Calculated properties

Sn6CuPd in No. 148 by PBEsol -> single-crystal elastic constant C33 69.34 GPa, single-crystal elastic constant C44 20.81 GPa, VRH Poisson's ratio 0.391, longitudinal acoustic velocity (polycrystalline average) 3.405 km s⁻¹, polycrystalline shear wave velocity 1.443 km s⁻¹, Debye temperature ΘD from the average sound velocity 170.0 K